Computed values

LDA on r2SCAN+rVV10 geometries predicts that a vacuum-separated HfO2 (101) slab containing 6 cation planes and constructed from the tetragonal structure (space group P42/nmc) (orientation given for a 3.6 × 3.6 × 5.2 Å bulk cell, uncapped, barium doping in the outermost cation plane, 1 Ba in place of Hf with 1 oxygen vacancy per 45 Å² cell) (remark: not checked against measurements; the doped film is only metastable) has a solution energy (taking up rock-salt BaO and giving off monoclinic HfO2) of -2.121 eV per Ba and a doping-induced change in the vacuum level difference (dopant-side surface minus opposite surface) of -1.27 eV.